crystal & symmetry & theory & result \\
\hline
Cu2O3 & Fdd2 & r2SCAN & hole mass (along c) 6.5 m_e; hole mass (along a) 9.6 m_e; hole mass (along b) 14 m_e \\
Ba$_3$GeS$_5$ & #62 & r²SCAN+rVV10 & hole mass (along a) 1.0 m_e; hole mass (along c) 5.6 m_e; hole mass (along b) 10 m_e \\
ZnBi$_2$Cs$_2$S$_5$ & #62 & r²SCAN+rVV10 & hole mass (along c) 1.4 m_e; hole mass (along b) 1.5 m_e; hole mass (along a) 35 m_e \\
InAgBa$_2$O$_4$ & #123 & r2SCAN & hole mass (in the ab plane) 0.48 m_e \\